First-principles data

HSE06 gives trigonal Ga3PSb2 [#156] (at 0.5 GPa) a DOS within ~0.2 eV of E_F of 0.018 states/eV per atom.